First-principles data

Q: What does r2SCAN give for a Ga atom (bonded to 4 O; 3.83 Å from the defect) at interstitial H (charge +1; as a hydroxyl; nearest metals In at 2.5 Å, Zn at 2.6 Å, Zn at 2.8 Å, Ga at 2.9 Å and Zn at 3.2 Å) in low-density amorphous InGaZnO₄ (5.53 g/cm³) (remark: such values missed their lab check; a learned potential made the glass)?
A: The C_Q(⁷¹Ga) is -4.9 MHz and the asymmetry η_Q of the quadrupole coupling tensor is 0.30.